DFT results

LaRuGa (space group P4/nmm) was studied in GGA-PBEsol, where its elastic stiffness constant C33 equals 84.81 GPa, its elastic stiffness constant C44 equals 4.97 GPa, its direction-averaged Drude plasma frequency equals 2.558 eV, its ħω_p,ab equals 2.548 eV, its free-carrier plasma energy in the c direction equals 2.578 eV and its orientationally averaged ρλ figure of merit equals 27.68 10⁻¹⁶ Ω m².